Calculated properties

crystal, space group, functional, bulk modulus B [GPa]
Eu4Pt, P2/m, PET-OMat-S (machine-learned potential), 18
La2Te3, R-3c, PET-MAD-S 1.6 (machine-learned potential), 42